First-principles data

Compound, System, Method, Remark, Result
surface-hydroxylated m-ZrO2(-111) (4.5 OH_br/nm²), "surface Zr atom (bonded to 6 O, and to N of the adsorbate; 1.2 Å below the adsorbate-free surface's top heavy atom) beside the adsorbed product of the step O-Zr(C5H5)(NMe2)2* → O-Zr(C5H5)(NMeCH2)* + HNMe2 (earlier: ZrCp(NMe2)3 binds at O-H and loses NMe2 as HNMe2), surface concentration Γ = 0.75 nm⁻²", HSE06 ΔSCF on r2SCAN+rVV10 geometries, "its lab check passed, but had no case like this; the product may have lower forms; less sure, as electrons probably drifted into a level that the hole pulls down; less sure for a transition metal in a compound", zirconium 3d5/2 core-electron binding energy shift (ΔCEBE) from the same level in the substrate 0.06 eV
bare Cu(111), "Zr atom (bonded to 3 N and 5 C) of intact adsorbed ZrCp(NMe2)3, coverage 0.67 per nm²", RPBE ΔSCF on r2SCAN+rVV10 geometries, not checked against measurements; less sure for a transition metal in a compound, "core-level Zr 3d5/2 binding-energy shift (relative to Zr bonded to 3 N and 5 C in gaseous ZrCp(NMe2)3, after adding the adsorbate-free surface's work function) 0.08 eV"
Si(111) surface with each outermost Si atom capped by one F atom, "Zr atom (in Cl3Zr; bonded to 3 Cl, and to 2 F of the surface) of reacted ZrCl4 (split into Cl3FZr (with F from the slab, on F) and Cl (on Si)), surface concentration Γ = 0.87 nm⁻²", r2SCAN ΔSCF on r2SCAN+rVV10 geometries, "not checked against measurements; an idealized termination; other products may be lower; less sure, as electrons probably drifted into a level that the hole pulls down; less sure for a transition metal in a compound", Zr 3d5/2 core-level shift with respect to Zr bound to 4 Cl atoms in gaseous ZrCl4 -0.58 eV; screening contribution to the Zr 3d5/2 binding energy shift with respect to Zr bound to 4 Cl atoms in gaseous ZrCl4 -1.03 eV